Simulation summary

compound & symmetry & system & functional & calculated band gap E$_{g}$ [eV] \\
\hline
RhPt3 & I4/mmm & (100) surface, 9.7 Å film & HSE12s & 0.00 \\